First-principles data

ZrPd6Bi [#123], neutral Pd on the Bi site, 32-atom cell; HSE06 hybrid DFT; density of states within about 0.4 eV of the Fermi level: 0.270 states/eV per atom
CaNiGa6 [#123]; HSE06 hybrid DFT; density of states within about 0.4 eV of the Fermi level: 0.232 states/eV per atom
CoAlGe [P4/nmm], Sn substituting for Ge, 1 in 8; DFT (PBEsol); density of states within about 0.4 eV of the Fermi level: 0.474 states/eV per atom; spin polarisation near the Fermi level: 12.38 %; net spin moment of the cell: 3.392 μB; largest spin moment on one atom: 0.468 μB
SrAg4 [I4/mmm], neutral Ag vacancy (8-fold site), 25-atom cell; optB86b-vdW; density of states within about 0.4 eV of the Fermi level: 0.351 states/eV per atom